First-principles data

compound	symmetry	system	theory	remark	result
La2BiO2	No. 139	(101) surface plane, 7.7 Å thick	DFT-PBEsol	-	vacuum work function 2.16 eV
SiO2	No. 5	neutral oxygen vacancy (VO) (site 2 of 5), supercell size: 36 atoms, chemical potential limit: O-rich	MACE-MPA-0+D3(BJ) (machine-learned potential)	-	E_f 6.13 eV
CoZn	No. 191	-	PET-OMat-S (machine-learned potential)	-	second-order elastic constant C44 34.93 GPa; Poisson's ratio (Voigt–Reuss–Hill average) 0.297; polycrystalline longitudinal sound velocity 4.951 km s⁻¹; speed of sound (shear waves, polycrystal) 2.659 km s⁻¹; Debye temperature Θ_D from the average sound velocity 362.3 K
Ga2AlP3	P3m1	neutral P vacancy (next to 3 Al and 1 Ga), 24-atom cell	DFT-PBE	doubtful: the moment doesn't fit the electron count, so bands are partly filled on this k-mesh	total magnetization of the cell 0.777 Bohr magnetons; maximum local spin moment 0.053 Bohr magnetons